DFT results

RPBE//rev-vdW-DF2 predicts that the surface reaction Rh(CH$_3$C(O)CHC(CH$_2$)O)_ads → Rh_ads + CH$_3$C(O)CHC(CH$_2$)O_ads on Rh(100) (remark: the barrier may be too low, as DFT didn't follow the whole path; an earlier saddle may be higher) has an energy barrier for the surface reaction from the adsorbed initial state of 1.09 eV.